Simulation summary

amorphous InGaZnO4 (cooled at 3 K/ps), O atom (bonded to 1 In, 1 Ga and 1 Zn; 3.13 Å from the defect) at an O vacancy (charge +2; the missing O was bonded to 1 In and 2 Ga; nearest metals Ga at 2.2 Å, In at 2.5 Å, Ga at 2.7 Å, Ga at 3.2 Å and In at 3.7 Å); DFT (r2SCAN) (remark: such values missed their lab check; a learned potential made the glass; includes a lasting rearrangement of the glass); nuclear quadrupole coupling constant C_Q of ¹⁷O: 6.18 MHz; asymmetry parameter η of the electric field gradient tensor: 0.50